First-principles data

Calculations on CaHfZrN3 (P3m1) with r²SCAN yield a width of the clear window above the lowest plasmon of 0.19 eV, a width of the hyperbolic range of photon energy of 0.44 eV, a chroma C* of 17, a lightness L* of 49, a redness a* of 17 and a yellowness b* of 0.0.
With r2SCAN+rVV10, we obtain for Cu11CoIn4S16 (P-4m2) a volume of 18.9 Å³/atom.